Calculated properties

[PET-OMat-S (machine-learned potential)] silicon(IV) selenide (I-42d): formation energy = -0.42 eV/atom [experiment: SiSe2 (phase not stated): formation enthalpy -177.6 kJ/mol (single crystal, 298.15 K, fluorine combustion calorimetry)]